DFT results

r2SCAN gives vacancy-assisted Ag migration in niobium monocarbide (Fm3̄m, cubic) (substitutional on the C site, paired with V_C) (remark: this method missed its lab check) an E_a for diffusion at constant c_v of 3.13 eV.
RPBE gives platinum dialuminide (Fm3̄m, cubic) (fluorite lattice, [100] tensile loading under constant 4 GPa hydrostatic confinement, all other strains free to relax, stress and strain as increments from the hydrostatic preload) (remark: past the first instability in r2SCAN) a true tensile stress σ at ε = 25% of 19.0 GPa, a true tensile stress σ at ε = 27.5% of 21.3 GPa, a true tensile stress σ at ε = 30% of 23.5 GPa, a true tensile stress σ at ε = 32.5% of 26.0 GPa, a true tensile stress σ at ε = 35% of 28.3 GPa and a true tensile stress σ at ε = 37.5% of 30.3 GPa.